DFT results

Formula	Space group	Theory	Mean distance from Co to its nearest neighbour [Å]
Mn2Co3NiAu2N	Fmm2, #42	PBEsol	1.911